| Crystal | Case | Functional | Remark | Result |
|---|---|---|---|---|
| Si-Si bond cleavage in Si(SiH3)(OH)2-SiH3 (a cluster model of silicon) by HF2⁻ in aqueous solution | associative attack at 1 molar etchant, with 2 more water molecules included explicitly | ωB97M-V/SMD//B3LYP-D4 | this method missed its lab check; in ωB97M-V/SMD it lies below a neighboring minimum, so is no barrier from that side | Gibbs energy of the third transition state relative to the separated reactants (3 H transfers, 25 °C) 30.2 kJ/mol |
| Si–O bond cleavage in Si(OSiH3)2(OH)-OH (a cluster model of SiO2) by aqueous F⁻ in the presence of NH4⁺ | extra explicit H2O: 3, etchant: 1 mol/L, preassociated, mechanism: associative | ωB97M-V/SMD//B3LYP-D4 | this method missed its lab check | Gibbs energy of the third transition state relative to the separated reactants (Si-O breaks and H transfer, 25 °C) 57.6 kJ/mol; Gibbs energy of the product complex relative to the separated reactants (25 °C) 22.2 kJ/mol |
| the aqueous cleavage of the Si-N bond of Si(SiH3)2(NH2)-NHSiH3 (a cluster model of silicon-rich nitride) by HF | 3 further explicit waters, etchant at 1 mol/L, associative path | ωB97M-V/SMD//B3LYP-D4 | this method missed its lab check; no saddle was found, so a constrained structure stands in for it; in ωB97M-V/SMD it lies below a neighboring minimum, so is no barrier from that side | Gibbs energy of the third transition state relative to the separated reactants (Si-N breaks, 25 °C) -5.0 kJ/mol |
| H3O⁺-assisted hydrolytic Si–C bond rupture in aqueous medium (Si(OH)3-CH2Si(OH)3 cluster for SiC or SiCO) | 3 extra explicit H2O, [etchant] = 1 M, dissociative mechanism | ωB97M-V/SMD//B3LYP-D4 | this method missed its lab check; no saddle was found, so a constrained structure stands in for it; probably too high, as the hydronium must stay beside the bond | Gibbs energy of the third transition state relative to the separated reactants (Si-O forms and H transfer, 25 °C) 155.3 kJ/mol |